## Ba$_2$SrTi$_3$O$_9$ (space group P4/mmm), +0.5% uniaxial deformation along [001]
rigid-ion Morse (force field) results
energy relative to the unstrained cell: 0.133 meV/atom
uniaxial stress, positive in tension: 0.690 GPa

## HfZrSe$_4$, 2D sheet, strained +3% along both in-plane axes
PET-MAD-S 1.6 (machine-learned potential) results
energy relative to the unstrained cell: 17.46 meV/atom
mean in-plane stress, positive in tension: 2.096 N/m

## In$_2$AlGaO$_6$ (space group R3), (0001) plane strained biaxially by +2.4%, remaining dimensions unchanged
DFT (PBEsol) results
energy relative to the unstrained cell: 18.65 meV/atom
mean in-plane stress, positive in tension: 10.86 GPa

## wurtzite aluminum antimonide (space group P6$_3$mc), biaxially strained by +0.75% in the (0001) plane
MACE-MPA-0+D3(BJ) (machine-learned potential) results
energy relative to the unstrained cell: 1.142 meV/atom
mean in-plane stress, positive in tension: 0.835 GPa